DFT results

According to rev-vdW-DF2//PBE0-D3(BJ), the gas-phase reaction AlHBr2 → AlBr2 + H (remark: not checked against measurements) has a reaction enthalpy at 298 K of 331.3 kJ/mol.

According to RPBE//r²SCAN+rVV10, the reaction MoOCl4 → MoOCl3* + Cl* (dissociative adsorption) on clean iridium (111) surface (1.02 nm² surface cell) (remark: r2SCAN+rVV10 missed its lab check on barriers; a higher saddle may lie on the way; a lower path may exist; the saddle covers only a later part of the step) has an activation barrier (from the start of the path) of 0.00 eV, a transition-state energy (relative to the separated reactants) of -0.67 eV and a reverse barrier of 0.29 eV.

According to PBEsol + defect scattering theory, a tin-for-titanium substitution (Sn_Ti) in titanium disilicide (TiSi2) [Fddd] (a shortest, b intermediate, c longest) (remark: not checked against measurements) has a residual resistivity in the dilute limit (averaged over directions) of 37.0 μΩ cm per at.%.

According to ωB97M-V//ωB97X-D3(BJ), the gas-phase dissociation TiCp(OH)⁺ → TiCp⁺ + OH (remark: not checked against measurements) has a dissociation energy at 0 K of 4.85 eV.

At the ωB97M-V//PBE0-D3(BJ) level, the gas-phase reaction GeF4(NCMe) → GeF4 + MeCN (NCMe: acetonitrile) (remark: not checked against measurements) shows a bond dissociation enthalpy at 298 K of 28.6 kJ/mol, a Gibbs energy of reaction at 298 K and 1 bar of -9 kJ/mol, a Gibbs energy of reaction at 500 K and 1 bar of -37 kJ/mol and a Gibbs energy of reaction at 700 K and 1 bar of -65 kJ/mol.

At the r²SCAN+rVV10 level, single W atom on suspended monolayer h-BN with a six-atom nanopore (one ring missing) (remark: this method missed its lab check) shows a binding energy (at its deepest site, against the free atom, positive if bound) of 6.77 eV, an energy relative to bulk W (at its deepest site) of 1.59 eV and an energy relative to an adatom on the pristine sheet (at its deepest site) of -6.43 eV.

At the DFT-PBEsol level, Pb-alloyed RP Sr3Ti2O7 (4 Sr → Pb per 2 f.u.) (lowest arrangement found, stress-free, space group P-1, the ideal Ruddlesden-Popper cell's axes a ≤ b, single domain at 0 K and fixed strain) (remark: the same calculation in r2SCAN+rVV10 missed its lab check; functionals give different space groups) shows a mean static permittivity of 71.2, a static permittivity along a of 86.1, a static permittivity along b of 28.6 and a static permittivity along c of 99.0.

According to ωB97X-D3(BJ), the gas-phase addition pathway from WOCl4 + N2H4 to W(NH2NH)(OH)Cl4 has a reaction entropy at 298 K and 1 bar of -172.9 J/(mol K) and a zero-point contribution to the reaction enthalpy of 6.8 kJ/mol.

According to r²SCAN+rVV10, a Pca2_1 Hf0.5Zr0.5O2(001) ferroelectric capacitor with W(001) electrodes under short-circuit boundary conditions (8 cation planes thick, ordered alloy, bcc W strained to fit the film, abrupt single-domain model, polarization counted from cubic fluorite, at the interface that the polarization points away from) (remark: not checked against measurements; the electrode is strained by up to 5.2%) has a distance from the film's outermost cations to the electrode's first plane of 2.83 Å, a buckling of the electrode's first plane of 0.07 Å, a Bader charge of the nearer half of the electrode of 3.16 e/nm², a mean Bader charge of the film's outermost O of -1.26 e and a greatest height of the film's O beyond its outermost cations of 1.33 Å.

According to r²SCAN+rVV10, Sc-doped m-Hf0.5Zr0.5O2 (P21/c), 6.25 cat% Sc, with 1.56% compensating O vacancies (film constrained in plane to the (111) net of the polar phase, biaxially strained by +2%, own lowest-energy orientation, alloy modeled by one Hf15Zr15Sc2O63 SQS) (remark: not checked against measurements) has a shortest edge of the pseudocubic cell of 4.958 Å, a middle edge of the pseudocubic cell of 5.117 Å and a longest edge of the pseudocubic cell of 5.311 Å.

At the r²SCAN-D4//ωB97X-D3(BJ) level, the gas-phase ion-pair process e⁻ + CoO(OH) → CoO⁺ + OH⁻ + e⁻ (remark: not checked against measurements) shows a thermochemical threshold energy at 0 K of 11.08 eV.

According to HSE06 on r²SCAN+rVV10 geometries, non-polar orthorhombic (Pbcn) HfO2 with Al on 12.5% of the cation sites and compensating vacancies on 3.12% of the O sites, with the dopants filling adjacent cation planes in turn, normal to the polar phase's a axis (stress-free, Hf28Al4O62 cell) (remark: not checked against measurements) has a highest filled level relative to the polar Pca21 phase's (aligned at the anions) of -0.17 eV and a lowest empty level relative to the polar Pca21 phase's (aligned at the anions) of -0.15 eV.

At the DFT (r2SCAN) level, a silicon-for-oxygen substitution (Si_O) in HZO (HfZrO4) [P-1] (at the 2i position of the ordered alloy, a site surrounded by 1 Hf, 2 Zr and 1 O atoms at 2.20 Å on average) shows a distance from the Si atom to its nearest neighbour, O (charge +6) of 1.71 Å, a displacement of the Si atom from the lattice site (charge +6) of 1.94 Å, a distance from the Si atom to its nearest neighbour, O (charge +4) of 1.67 Å, a displacement of the Si atom from the lattice site (charge +4) of 1.39 Å, a distance from the Si atom to its nearest neighbour, O (charge +2) of 1.72 Å and a displacement of the Si atom from the lattice site (charge +2) of 1.36 Å.

According to r²SCAN on r²SCAN+rVV10 geometries, an S atom (bonded to 3 O and C) of intact adsorbed MeSO3H on p(2×1)-O/Mo(110) (0.5 ML, threefold hollow) (adsorbate coverage of 0.89 per nm²) (remark: at best metastable, as a reacted form is lower) has a Bader charge of S (ground state) of 3.17 e, a Bader charge of S (with the core hole, counting its charge) of 2.27 e and an adsorbate's gain of Bader electrons with the core hole (which overstates the charge transfer) of 0.38.

According to B2GP-PLYP-D3(BJ)//ωB97X-D3(BJ), the InHF⁺ + H + 2e⁻ channel in electron ionization of gaseous InH2F (remark: not checked against measurements) has a thermochemical threshold energy at 0 K of 10.53 eV.

According to DFT (r2SCAN), vacancy-mediated migration of nickel in titanium trialuminide (TiAl3) [I4/mmm] (substituting for Al, as a complex with a vacant Al site) has a magnetic moment of Ni (at the transition state) of 0.0 μB, a relaxation volume (at the transition state) of -5.0 Å³, a shortest Ni-Al distance (at the transition state) of 2.39 Å and a shortest Ni-Ti distance (at the transition state) of 2.50 Å.

At the DFT (r2SCAN) level, a Ga atom (with a share of the trapped electrons; neighbours O at 1.90, 1.91 and 1.95 Å; nearest metal In at 2.73 Å; 2.55 Å from the defect) at an O vacancy holding one H (charge -1; as H on metal; the missing O was bonded to 3 Ga; nearest metals Ga at 1.9 Å, Ga at 2.4 Å, Ga at 2.5 Å, Ga at 2.7 Å and Zn at 3.4 Å) in amorphous InGaZnO4 quenched at 3 K/ps (remark: such values missed their lab check; a learned potential made the glass; it may ionize in a larger cell; metals trap two of the electrons, and in HSE06 such forms are almost never as stable as charge +1; the sign means little, as η is near 1) shows a quadrupole coupling C_Q of ⁷¹Ga of 14.7 MHz and a field-gradient asymmetry η of 0.89.

At the HSE06 + Boltzmann transport with a constant mean free path level, Cd2Sr [Imma] (structure optimized with r2SCAN, axes chosen so that c > b > a) (remark: not checked against measurements) shows a transverse orbital magnetoresistance Δρ/ρ (averaged over three axes, with field times mean free path at 100 T nm) of 3.3 %, a transverse orbital magnetoresistance Δρ/ρ (averaged over three axes, with field times mean free path at 1000 T nm) of 73 %, a longitudinal orbital magnetoresistance Δρ/ρ (averaged over three axes, with field times mean free path at 100 T nm) of 2.0 % and a longitudinal orbital magnetoresistance Δρ/ρ (averaged over three axes, with field times mean free path at 1000 T nm) of 29 %.

According to rev-vdW-DF2, cyclo[C(CHCH)CH(O)CHCHCHCH]_ad + O_ad → cyclo[C(CHC)CH(O)CHCHCHCH]_ad + OH_ad on the (10-15) surface of Ru has a C-H distance in the transition state (breaking bond) of 1.25 Å, a H-O distance in the transition state (forming bond) of 1.40 Å, a magnitude of the transition state's imaginary frequency (rigid slab) of 1060 cm-1, a net Bader charge on the adsorbate in the transition state of -1.93 e and a zero-point correction to the forward barrier of -0.05 eV.

According to HSE06 ΔSCF on r²SCAN+rVV10 geometries, a C atom (bonded to 3 H and C; one of 2 alike) of intact adsorbed acetone on (-111)-oriented monoclinic HfO2 after surface hydroxylation (2.3 × 10¹⁴ terminal and 2.3 × 10¹⁴ bridging OH groups/cm²) (adsorbate coverage of 0.76 per nm²) (remark: its lab check passed, but had no case like this; a bond of the surface opens) has a core-level C 1s binding energy (from the vacuum level of the adsorbate-free surface, calibrated to one measured line) of 289.99 eV.

At the r²SCAN-D4//ωB97X-D3(BJ) level, the gas-phase dissociative ionization e⁻ + CNMe → NMe⁺ (rearranged) + C + 2 e⁻ (parent molecule: methyl isocyanide) shows a thermochemical threshold energy at 0 K of 16.09 eV.

According to DFT (r2SCAN), an In atom (bonded to 5 O; 3.89 Å from the defect) at an O vacancy holding two H (charge +2; as one H on metal and a hydroxyl; the missing O was bonded to 3 In and 1 Ga; nearest metals In at 2.2 Å, In at 2.2 Å, In at 2.3 Å, Ga at 2.4 Å and In at 3.1 Å) in amorphous oxide with a metal composition of In:Ga:Zn = 4:1:1 (remark: not checked against measurements; a learned potential made the glass; without the cell's charged background, about 0.2 eV higher per unit of positive charge; with the core hole its sign may differ) has an initial-state In 1s binding-energy shift (relative to its element's mean in the defect-free film) of 0.27 eV and an initial-state In 1s binding-energy shift (relative to the same atom without the defect) of 0.32 eV.

At the ωB97M-V//ωB97X-D3(BJ) level, gaseous ZnEt(NHMe2) (name: (dimethylamine)(ethyl)zinc) (remark: not checked against measurements) shows an adiabatic ionization energy of 4.69 eV.

According to self-consistent HSE06 on r²SCAN+rVV10 geometries, a shorted thin-film capacitor of wurtzite-structured AlN(0001) with Ti-terminated TiC(111) as top and bottom electrodes (8 cation layers thick, rock-salt TiC strained to match the film, abrupt interfaces, single domain) (remark: not checked against measurements; a hybrid is unreliable in the metal) has an out-of-plane electric field in the film (negative if it opposes the polarization) of 5.2 MV/cm.